formula; space group; case; theory; strain normal to the (001) plane [%]
intermetallic In4Sn; C2/m, No. 12; under biaxial strain of +1.5% in the (001) plane; DFT-r2SCAN; -1.025
MgCu2SiS4; I-42m, No. 121; under biaxial strain of +1.5% in the (001) plane; DFT-r2SCAN; -1.956
LaCoP; I41md; -1.6% biaxial strain in the (001) plane; DFT-r2SCAN; 1.488
intermetallic IrRhPt10; I4/mmm, No. 139; under biaxial strain of +1.5% in the (001) plane; DFT-r2SCAN; -1.939